First-principles data

With DFT-r2SCAN, we obtain for the KCaCO3F(11-20) surface [P-6m2, No. 187] (5.2-Å-thick slab) a surface energy per unit area of 0.5 J m-2.

Calculations on the (110) surface of β-MoGe2 [I4/mmm] (9.4 Å film) with DFT-PBE yield a surface energy per unit area of 1.6 J m-2.

Calculations on the MgAgAs-type ScAuSn(110) surface (11.3-Å-thick slab) with LAK (remark: doubtful: it includes the strain energy of another functional's geometry) yield a surface energy per unit area of 1.2 J m-2.

Calculations on the CoPtGeSi(100) surface [P21, No. 4] (14.4-Å-thick slab) with PET-OMat-S (machine-learned potential) yield a surface energy per unit area of 0.7 J m-2.

Calculations on the eta-Hf3N2(11-20) surface [R-3m, No. 166] (8.0-Å-thick slab) with rev-vdW-DF2 (remark: doubtful: it includes the strain energy of another functional's geometry) yield a surface energy per unit area of 2.8 J m-2.

With DFT-PBEsol, we obtain for the alpha-quartz silicon(IV) oxide(0001) surface [P3121, No. 152] (9.1-Å-thick slab) a surface energy per unit area of 2.3 J m-2. In experiments on SiO2 (quartz, P3121), the mean surface energy is 0.78 J/m² (powder).

With DFT-r2SCAN, we obtain for the ordered Ge0.5Si0.5O2(010) surface [Cmmm, No. 65] (12.3-Å-thick slab) a surface energy per unit area of 1.3 J m-2.

With DFT (LDA), we obtain for a (10-10) slab of carborundum (SiC) [P63/mmc, No. 194] (7.4-Å-thick slab) (remark: doubtful: it includes the strain energy of another functional's geometry) a surface energy per unit area of 3.4 J m-2. In experiments on SiC (phase not stated), the mean surface energy is 2.8 J/m² (ceramic).

Calculations on a (001) slab of titanium(IV) oxide (TiO2) [Pnma, No. 62] (18.1-Å-thick slab) with AM05 (remark: doubtful: it includes the strain energy of another functional's geometry) yield a surface energy per unit area of 0.9 J m-2. In experiments on TiO2 (rutile, P42/mnm), the mean surface energy is 2.2 J/m² (surface enthalpy).

With DFT (LDA), we obtain for the zinc blende boron monophosphide(110) surface (12.8-Å-thick slab) a surface energy per unit area of 2.4 J m-2.

Calculations on the C54 titanium disilicide(001) surface (6.4-Å-thick slab) with DFT (LDA) (remark: doubtful: it includes the strain energy of another functional's geometry) yield a surface energy per unit area of 2.3 J m-2.

Calculations on the CSi3(11-20) surface [P3m1, No. 156] (5.1-Å-thick slab) with DFT (LDA) (remark: doubtful: it includes the strain energy of another functional's geometry) yield a surface energy per unit area of 1.2 J m-2.

With SevenNet-l3i5 (machine-learned potential), we obtain for the ordered Ta0.5Nb0.5C(11-20) surface [P-6m2, No. 187] (4.5-Å-thick slab) a surface energy per unit area of 2.7 J m-2.

Calculations on a (001) slab of magnesium silver copper arsenide (Mg2AgCuAs2) [P-4m2, No. 115] (6.6-Å-thick slab) with SevenNet-0 (machine-learned potential) yield a surface energy per unit area of 0.4 J m-2.

Calculations on the fluorite-type cobalt disilicide(111) surface (9.2-Å-thick slab) with MACE-MPA-0 (machine-learned potential) yield a surface energy per unit area of 1.5 J m-2.

With PBEsol+D3(BJ), we obtain for the InGaPAs(11-20) surface [R3m, No. 160] (12.4-Å-thick slab) (remark: doubtful: it includes the strain energy of another functional's geometry) a surface energy per unit area of 0.9 J m-2.